Calculations on crystalline InGaZnO4 (R3m) at a substitutional Ti doping level of 1.4×10²¹/cm³ (In-site fraction 11.1%) (crystal with Ga and Zn in separate layers, periodic array of neutral dopants, at the undoped r2SCAN lattice, no spin-orbit coupling) with HSE06 on r²SCAN geometries (remark: not checked against measurements) yield a theoretical mean energy of the majority-spin Ti d level in the gap (above the valence band edge) of 2.93 eV, a theoretical bottom of the majority-spin Ti d level in the gap (above the valence band edge) of 2.92 eV, a theoretical top of the majority-spin Ti d level in the gap (above the valence band edge) of 2.94 eV, a filling of the majority-spin Ti d level in the gap of 100 % and a share on Ti of the majority-spin Ti d level in the gap of 87 %.